Computed values

We ran PET-MAD-S 1.6+D3(BJ) (machine-learned potential) on LiCuInAlTe4 in I-4, No. 82 and found that its Debye temperature from elastic constants is 193.6 K.

When Mo2RhIr in Pmmm, No. 47 is calculated with PET-MAD-S 1.6 (machine-learned potential), the wavenumber of the lowest-lying optical phonon at the Brillouin zone centre (negative if imaginary) is 116.5 cm^-1.

We ran HSE06+D3(BJ) on Te2Se in R3m, No. 160 (+1.2% biaxial strain in the (0001) plane) and found that its calculated minimum vertical band gap is 0.889 eV.

We ran TASK on Mn2GeTe4 in I-42m, No. 121 and found that its electron effective mass is 0.46 m_e.